HgReO4 in P21/c
functional: r²SCAN+rVV10
remark: without LO-TO splitting
ω_max(Γ): 1001 cm-1

NaNdO2 in I4_1/amd
functional: DFT-r2SCAN
averaged Na self-IFC: 56 N/m
averaged Nd self-IFC: 224 N/m
averaged O self-IFC: 124 N/m

ordered Hf0.8Ti0.2C in I4/m
functional: DFT-r2SCAN
E_f: -1.0 eV/atom

Ta2Te3 in C2/m
functional: r²SCAN+rVV10
E_f: -0.4 eV/atom

CaTiO3 in Imma, holes
functional: r²SCAN + SOC
thermopower at room temperature for a doping level of 1e+18 cm⁻³: 646 uV/K
thermopower at room temperature for a doping level of 1e+19 cm⁻³: 448 uV/K
thermopower at room temperature for a doping level of 1e+20 cm⁻³: 252 uV/K
thermopower at room temperature for a doping level of 1e+21 cm⁻³: 91 uV/K

Cu3VSe4 in P-43m, Se 3d core level, reference: 2H-NbSe2, in space group 194
functional: DFT-r2SCAN
VBM-referenced binding energy (BE): 54.02 eV
core-level shift: 0.92 eV
core-level shift in the initial-state approximation: 0.44 eV
BE shift due to core-hole screening: 0.49 eV

LaInSe2 in Amm2
functional: r²SCAN+rVV10 and r²SCAN
mean optical dielectric constant: 15.24

fluorite-type PtSn2
functional: DFT-r2SCAN
average vibrational frequency of the platinum atoms: 87 cm-1
average vibrational frequency of the tin atoms: 123 cm-1

CuMg2V2O8 in P2_1/c
functional: DFT-r2SCAN
phonon cutoff frequency: 963 cm-1
maximum longitudinal phonon frequency at the Gamma point: 963 cm-1
average phonon frequency ⟨ω⟩: 404 cm-1
Debye temperature ΘD based on the mean phonon frequency ⟨ω⟩: 776 K
largest phonon band gap: 113 cm-1
vibrational energy at 0 K: 75.2 meV per atom

Y2Cl3 in C2/m, hole transport
functional: r²SCAN + SOC
remark: The undoped crystal's own electrons and holes change the coefficient by 10 μV/K or more up to 10¹⁸ per cm³ at 600 K and up to 10²⁰ at 900 K, and the second set's often at heavier doping and lower temperature too. Those values, of which some even have their sign reversed, hang on the gap, and on giving electrons and holes the same relaxation time. r2SCAN usually makes a gap too narrow. HSE06 gives these bands a gap of 1.22 eV
thermopower at room temperature for a doping level of 1e+18 cm⁻³: 704 uV/K
thermopower at room temperature for a doping level of 1e+19 cm⁻³: 506 uV/K
thermopower at room temperature for a doping level of 1e+20 cm⁻³: 308 uV/K
thermopower at room temperature for a doping level of 1e+21 cm⁻³: 117 uV/K

Ge2O3 in R-3, hole transport
functional: r²SCAN + SOC
highest power factor normalised by the relaxation time at 600 K with a Seebeck coefficient of magnitude no less than 100 microvolts per K: 9.6 ×10¹⁰ W/(m K² s)

SrCl2·2H2O in C2/c, electrons
functional: HSE06 + SOC
maximum power factor divided by relaxation time at room temperature: 2.6 ×10¹⁰ W/(m K² s)
maximum power factor divided by relaxation time at 600 K: 7.2 ×10¹⁰ W/(m K² s)
maximum power factor divided by relaxation time at 900 K: 13 ×10¹⁰ W/(m K² s)

RbGdS2 in R-3m, at 300 K
functional: r²SCAN+rVV10
lattice component of thermal conductivity (κl): 4.4 W/mK
κL (isotopically pure): 4.4 W/mK
κL at 100 nm grain size: 3.1 W/mK
phononic thermal diffusivity: 3.1 mm²/s
volumetric heat capacity at constant volume: 1.42 MJ/(m³ K)
heat-capacity-weighted mean anharmonic linewidth relative to frequency (%): 1.7

defect chalcopyrite CdIn2Te4
functional: r²SCAN and r²SCAN+rVV10
remark: signs depend on the cell's orientation
r41 (ionic): -0.79 pm/V
r63 (ionic): -0.48 pm/V
r51 (ionic): 0.32 pm/V
r13 (ionic): 0.15 pm/V

Sr3P4 in Fdd2
functional: r²SCAN + SOC
remark: The undoped crystal's own electrons and holes change the coefficient by 10 μV/K or more up to 10¹⁸ per cm³ at 900 K, and the second set's often at heavier doping and lower temperature too. Those values hang on the gap, and on giving electrons and holes the same relaxation time. r2SCAN usually makes a gap too narrow. HSE06 gives these bands a gap of 1.49 eV
intrinsic σ/τ along the a axis at 600 K: 0.00035 ×10¹⁸ per Ω m s
intrinsic σ/τ along the a axis at 900 K: 0.017 ×10¹⁸ per Ω m s
ratio of b-axis electrical conductivity to relaxation time at 600 K without doping: 0.00027 ×10¹⁸ per Ω m s
ratio of b-axis electrical conductivity to relaxation time at 900 K without doping: 0.018 ×10¹⁸ per Ω m s
undoped electrical conductivity over relaxation time along the c axis at 600 K: 0.00023 ×10¹⁸ per Ω m s
undoped electrical conductivity over relaxation time along the c axis at 900 K: 0.016 ×10¹⁸ per Ω m s

RbPt2Se3 in R-3m
functional: HSE06 + SOC
a-axis Seebeck coefficient αa (undoped, T = 900 K): -611 uV/K
Seebeck coefficient Sc of the undoped material at 900 K: -605 uV/K